{"compound": "HfO2", "system": "recoiling O atom, monoclinic baddeleyite structure, axes a < b < c, β = 99°, bonded to 4 Hf, 192-atom cell at 0 K, kicked about 3° off [010], 48° from pointing at a bonded neighbour, on a line that passes 0.4 Å from the O atom 2.7 Å ahead, one trajectory after a recoil of 24.8 eV", "method": "r2SCAN molecular dynamics", "remark": "may be off, as a trajectory didn't conserve energy well", "potential energy over the perfect crystal's (at 27.67 fs) [eV]": 16.35, "potential energy over the perfect crystal's (at 41.95 fs) [eV]": 13.78, "potential energy over the perfect crystal's (at 61.78 fs) [eV]": 16.73, "potential energy over the perfect crystal's (at 95.37 fs) [eV]": 15.84, "potential energy over the perfect crystal's (at 140.69 fs) [eV]": 14.76, "potential energy over the perfect crystal's (at 208.19 fs) [eV]": 13.59}